conversion of adsorbed IrCl3 and adsorbed hydrogen into adsorbed IrCl2 and adsorbed HCl on Ir(111) | harmonic transition-state theory on optB88-vdW//rev-vdW-DF2 (remark: the same calculation in rev-vdW-DF2 missed its lab check on barriers; a bond is so stretched that an adsorbate may be little more than its pieces; only an estimate, as no saddle converged) | log10 of the reverse reaction rate per site in s⁻¹ at unit coverages and 300 °C: 10.5
TiN(111), with a full layer of O in the places of the next N, and H on one O in three, C atom (bonded to 3 H and O; one of 4 alike) of intact adsorbed Hf(OMe)4, coverage 1.08 per nm² | RPBE ΔSCF on r²SCAN+rVV10 geometries (remark: not checked against measurements; an idealized termination; the hole is probably overscreened in this small cell) | core-level C 1s binding-energy shift (relative to C bonded to 3 H and O in gaseous Hf(OMe)4, after adding the adsorbate-free surface's work function): -1.08 eV
amorphous 2:1:1 indium-gallium-zinc oxide, O atom (bonded to 2 In and 2 Zn; 3.89 Å from the defect) at an O vacancy (charge +2; the missing O was bonded to 2 In and 1 Ga; nearest metals In at 2.2 Å, Ga at 2.7 Å, Zn at 2.7 Å, In at 2.7 Å and Zn at 3.0 Å) | r2SCAN (remark: not checked against measurements; a learned potential made the glass; without the cell's charged background, about 0.2 eV higher per unit of positive charge; with the core hole its sign may differ) | initial-state O 1s core-level shift (CLS) from the mean O binding energy in the defect-free film: -0.19 eV | defect-induced initial-state shift in the O 1s binding energy of the same atom: 0.25 eV
MgZn2-type LuOs2 | RPBE + Boltzmann transport (remark: the same calculation in r2SCAN missed its lab check; the mean free path is too short for Boltzmann transport to be reliable) | ρ_ph along the a axis at 673 K: 241 μΩ-cm | phonon-limited electrical resistivity along c at 673 K: 104 μΩ-cm | direction-averaged phonon-limited resistivity at 673 K: 168 μΩ-cm
stepped 4H-SiC(000-1) surface with bilayer steps, H-terminated except at the reaction site, reaction PH2* → PH* + H* (decomposition of an adsorbed fragment; the group's H moves to a surface Si atom that is two bonds from its site) at two neighbouring atoms of a step's edge (Si-PH2 and bare Si), 2.62 nm² cell | transition-state theory on rev-vdW-DF2//r²SCAN+rVV10 (remark: r2SCAN+rVV10 missed its lab check on barriers) | log10 of the rate constant in s⁻¹ at 1100 °C: 11.8 | log10 of the rate constant in s⁻¹ at 1350 °C: 12.0 | log10 of the rate constant in s⁻¹ at 1600 °C: 12.1
Si-Si oxidation in the Si(OH)3-SiH3 silicon cluster model by H2O2(aq), 1 further explicit water, etchant at 1 mol/L, multistep oxidation | ωB97M-V/SMD//B3LYP-D4 (remark: this method missed its lab check) | electronic energy change on forming the reactant complex from the isolated reactants: -36.7 kJ/mol | electronic energy of TS1 (Si–O bond formation and 2 H transfers) relative to the separated reactants: 47.7 kJ/mol | ΔE_el(separated reactants → intermediate adduct): 1.5 kJ/mol | electronic energy of the second transition state relative to the separated reactants (Si-O forms, Si-Si breaks, O-O breaks and H transfer): 43.0 kJ/mol | E_elec(PC) rel. to isolated reactants: -594.7 kJ/mol
gas-phase reaction SiMe3(OH) → SiMe3 + OH | ωB97M-V//PBE0-D3(BJ) (remark: not checked against measurements) | BDE at 298 K: 550.5 kJ/mol | Gibbs energy change on reaction at 298 K and 1 bar: 506 kJ/mol | Gibbs energy change on reaction at 500 K and 1 bar: 475 kJ/mol | Gibbs energy change on reaction at 700 K and 1 bar: 445 kJ/mol
[MoO2F2(H2O)2] in water, distorted octahedral, singlet | B3LYP-D4/C-PCM with no outer waters | O–H distance for the bond involving the most positive hydrogen atom: 0.972 Å | zero point energy E_ZP: 156.8 kJ/mol | co-ordination number of the molybdenum centre: 6
gaseous Cu(PF3), name: (trifluorophosphine)copper | PBE0-D3(BJ)//ωB97X-D3(BJ) (remark: not checked against measurements) | vertical ionization potential: 6.65 eV | adiabatic IE: 6.49 eV | E(neutral) − E(anion) with both at the neutral equilibrium geometry: 0.44 eV | electron affinity E(optimized neutral) − E(optimized anion): 1.37 eV | anion VDE: 1.67 eV
reaction Ta((CH3)3CNH)(NH)* + H* → Ta(NH)* + (CH3)3CNH2* on N-terminated ε-TaN(10-11) | rev-vdW-DF2 (remark: the saddle is only one stage's, and another may be higher; DFT didn't follow the whole path) | length of the breaking Ta-N bond in the transition state: 3.31 Å | d_TS(N-H), forming bond: 1.03 Å | magnitude of the imaginary frequency at the transition state in the rigid-slab approximation: 113 cm⁻¹ | net QTAIM charge on the adsorbate in the transition state: 0.52 e | zero-point vibrational energy correction to the forward reaction barrier: 0.08 eV
polar orthorhombic (Pca21) HfO2 with Ba on 9.38% of the cation sites and compensating vacancies on 4.69% of the O sites, stress-free, one quasi-random Hf29Ba3O61 cell, uniform polarization reversal with oxygen crossing the cation planes, through Pbcm | r²SCAN+rVV10 (remark: a more distorted form of the stress-free polar phase is lower; includes an atom's hop to another site) | V‡ per cation site: 33.90 Å³ | calculated energy gap (at the transition state): 3.82 eV
gas-phase dissociative electron attachment e⁻ + ZnEt(NMe2) → ZnEt⁻ + NMe2 | r²SCAN-D4//ωB97X-D3(BJ) (remark: not checked against measurements) | thermochemical threshold E_th(0 K): 2.00 eV
bond-breaking step that turns adsorbed CH3NHCH2CH2N(CH3)CH3 into adsorbed CH3N(CH3)CH2CH2NCH3 plus hydrogen adatom on Ni/Si-terminated NiSi(111) | rev-vdW-DF2 | length of the breaking N-H bond in the transition state: 1.49 Å | magnitude of the imaginary frequency at the transition state in the rigid-slab approximation: 1154 cm⁻¹ | net QTAIM charge on the adsorbate in the transition state: -0.58 e | zero-point vibrational energy correction to the forward reaction barrier: -0.23 eV
corundum (Al2O3), P dopant on an O site, charge +5, P relaxed off the site, like an interstitial beside a vacancy, no free-carrier scattering, 1e20 defects/cm³ | HSE06 (partly with r²SCAN force constants) + T-matrix and Boltzmann transport (remark: the same calculation in r2SCAN missed its lab check on dopants that give free carriers; the defect's scattering is probably a little low) | average phonon-defect scattering rate at 2 THz: 5.4 ns⁻¹ | average phonon-defect scattering rate at 3 THz: 41 ns⁻¹ | average phonon-defect scattering rate at 4 THz: 350 ns⁻¹ | average phonon-defect scattering rate at 6 THz: 380 ns⁻¹ | average phonon-defect scattering rate at 8 THz: 330 ns⁻¹ | average phonon-defect scattering rate at 12 THz: 320 ns⁻¹
gaseous V(vinyl)Cl3, name: trichloro(vinyl)vanadium | PBE0-D3(BJ)//ωB97X-D3(BJ) (remark: not checked against measurements) | vertical ionization potential: 8.86 eV | IE_ad (rearranged cation structure): 8.44 eV | E(neutral) − E(anion) with both at the neutral equilibrium geometry: 2.93 eV | electron affinity E(optimized neutral) − E(optimized anion): 3.37 eV | anion VDE: 3.79 eV
organosilicate glass (SiCOH) with one methyl group to three Si (modelled as Si30C10O55H30), reaction Si-CH3 + NH3 → Si-NH2 + CH4 of one molecule with one Si-CH3 bond, at one 1.83 Å bond picked as typical, with the attacked Si bonded to 3 O and 1 C, and the leaving C to 3 H and 1 Si at angles of 110°, 111° and 111° to the bond | transition-state theory on r²SCAN+rVV10 (remark: not checked against measurements; the glass is a bond-switching model; no tunnelling or back reaction) | log10(A/s⁻¹) at 900 °C (ZPE term included in A): 11.1
non-crystalline Ga-Zn oxide of metal composition Ga:Zn = 1:5, Zn atom (bonded to 4 O at 1.92 to 2.06 Å), defect-free, quenched sample 1 | HSE06 on r²SCAN geometries (remark: such values missed their lab check; a learned potential made the glass) | ⁶⁷Zn C_Q: 23.7 MHz
SiOCH, modeled as methylated amorphous SiO2 with 2.8 Si-CH3 and 1.4 OH per nm², reaction [C5H9O2]* + Ru(tmm)(CO)3 → [C5H9O2]Ru(tmm)(CO)2* + CO (Ru(tmm)(CO)3 = tricarbonyl(trimethylenemethane)ruthenium) at a full inhibitor layer of pivalic acid (bound by tBuCOOH + OH* → C5H9O2* + H2O; 0.7 per nm²), 1.45 nm² cell | HSE06-D3(BJ)//r²SCAN+rVV10 (remark: not checked against measurements; an unconfirmed saddle; one patch of a glass that a learned potential made; the slab may have a lower form) | apparent activation energy relative to the separated reactants: 1.56 eV | barrier height measured from the adsorbed state: 2.19 eV
H2F3⁻-induced splitting of Si(OH)F2-OSiH3 (SiO2 model cluster) at its Si–O bond under aqueous conditions, 3 further explicit waters, etchant at 1 mol/L, associative path | LC-ωPBE-D3(BJ)/SMD//B3LYP-D4 (remark: this method missed its lab check; in ωB97M-V/SMD it lies below a neighboring minimum, so is no barrier from that side) | ΔG(TS4) vs. separated reactants (H transfer, 25 °C): -16.4 kJ/mol
conversion of adsorbed CH3C(C)CHC(CH3)CH2O and adsorbed oxygen into adsorbed CH3C(C)CHC(CH3)CHO and adsorbed OH on Ru(0001) | r²SCAN+rVV10//rev-vdW-DF2 (remark: not checked against measurements) | reaction energy with each species adsorbed separately: 0.39 eV
ZrN (space group Fm-3m), Pt dopant on a N site, rich limits set by the pure elements or spontaneous vacancies, ignoring other compounds | RPBE on r²SCAN geometries (remark: not checked against measurements) | solution energy of Pt under Zr-rich conditions, relative to bulk Pt: 2.30 eV | solution energy of Pt under N-rich conditions, relative to bulk Pt: 4.27 eV
β-Ga2O3 (space group C2/m), Hf dopant on a Ga site, octahedral Ga site, charge +1 | PBEsol | Hf self-force constant along the softest principal axis: 19.5 eV/Å² | on-site IFC of Hf (intermediate axis): 25.1 eV/Å² | on-site force constant of Hf along the stiffest direction: 28.6 eV/Å²
a-InGaZnO4 with an OH site density of 6.9 sites/nm², reaction Ru(tmm)(CO)3 → Ru(tmm)(CO)2* + CO (Ru(tmm)(CO)3 = tricarbonyl(trimethylenemethane)ruthenium) at a full inhibitor layer of butanethiol (bound by BuSH + OH* → C4H9S* + H2O; 5.2 per nm²), 1.16 nm² cell | rev-vdW-DF2//r²SCAN+rVV10 (remark: not checked against measurements; from a constrained structure, not a true saddle; one patch of a glass that a learned potential made; the slab has a lower form) | apparent activation energy relative to the separated reactants: 5.65 eV | barrier height measured from the adsorbed state: 6.13 eV | shift of the transition-state energy by the inhibitor, inhibited less uninhibited surface, each at its best site: 4.73 eV
amorphous In-Ga-Zn oxide (In:Ga:Zn = 4:1:1), O atom (bonded to 2 In and 1 Ga; 2.63 Å from the defect) at interstitial H (charge -1; as H on metal; nearest metals Zn at 1.7 Å, In at 2.1 Å, Ga at 2.2 Å, In at 3.2 Å and In at 3.7 Å) | HSE06 on r²SCAN geometries (remark: such values missed their lab check; a learned potential made the glass; usually not the lowest form at this charge; includes a lasting rearrangement of the glass) | ¹⁷O QCC (C_Q): 4.57 MHz